Calculated properties

C₄H₁₀Te (P1, triclinic) by MS-PBEl (remark: doubtful: it includes the strain energy of another functional's geometry) → formation energy -0.1 eV/atom